Calculations on Li2YAlO4 (space group I-42m) with PET-OMAD-S (machine-learned potential) (remark: without LO-TO splitting) yield a maximum zone-center phonon frequency (no LO-TO splitting) of 698 cm-1.

With DFT-HSE06, we obtain for Ga2BNAs2 (space group Cm) a volume of 15.7 Å3/atom.

Calculations on BaYNO (space group P4/mmm) with DFT (LDA) yield a ΔEf of -2.28 eV atom⁻¹.

Calculations on AuGaS2 (space group I-42d) with PET-MAD-S 1.6 (machine-learned potential) (remark: without LO-TO splitting) yield a maximum zone-center phonon frequency (no LO-TO splitting) of 353 cm-1.

With DFT (LDA), we obtain for InSb2O4Br (space group P4/mmm) an average electron effective mass of 0.24 mₑ.

With PET-OMAD-S (machine-learned potential), we obtain for Be3CdZn3Te7 (space group R3m) a volume of 26.3 Å3/atom.

Calculations on InGa4AlNAs5 (space group Cm) with PET-OMat-S (machine-learned potential) yield a ΔEf of -0.27 eV atom⁻¹.

With r²SCAN+D3(BJ)-ATM, we obtain for HfSe2I2 (space group C2/m) a volume of 32.7 Å3/atom.

With TASK, we obtain for CaTlSbI4Br2 (space group C2) an average electron effective mass of 0.97 mₑ.

Calculations on BaAu2SiTe3Se (space group P1) with GW (G₀W₀@HSE06) yield a calculated Eg^dir of 1.631 eV.

With AM05, we obtain for MgHgO2 (space group C2/c) a calculated VBM–CBM gap of 1.89 eV.

Calculations on tungsten diboride (space group R-3m) with DFT-HSE06 yield a lowest zone-centre optic mode frequency (negative when imaginary) of 142.7 cm-1.

With DFT-PBEsol, we obtain for ordered KNa0.25Li0.75S0.5Se0.5 (space group Fmm2) an average electron effective mass of 0.29 mₑ.

Calculations on Na4AuBr2Cl (space group P2/m) with SevenNet-l3i5 (machine-learned potential) yield a ΔEf of -1.31 eV atom⁻¹.

With DFT-HSE06, we obtain for Rb2YH5 (space group I4mm) a calculated VBM–CBM gap of 4.05 eV.

With DFT-r2SCAN, we obtain for KCuSe (space group P-6m2) a ΔEf of -0.81 eV atom⁻¹.